Computed values

Formula & Symmetry & System & Functional & Remark & Result \\
\hline
InSbS4 & I-4 & - & r2SCAN & - & electronic permittivity by r2SCAN 5.46 \\
Hg4Se3S & Pmn21 & (230) surface & r²SCAN+rVV10 & perhaps lowered by a distortion & surface energy 0.25 J/m2 \\
wurtzite-derived ZnTiN$_2$ (100) & - & against: water & band alignment (HSE06, as a correction to r²SCAN+rVV10) & - & margin for making hydrogen at pH 7 by HSE06 2.32 eV; margin for making oxygen at pH 7 by HSE06 0.00 eV; limiting margin for splitting neutral water by HSE06 0.00 eV \\
Na$_{15}$Ge$_4$ & I$\bar{4}$3d, no. 220 & - & r2SCAN & the magnetic order is undecided & largest atomic moment 0.11 μB; magnetisation 0.02 T; size of the spin polarisation at Fermi level 53 %; lead of parallel spins over the best other order 2 meV per magnetic atom \\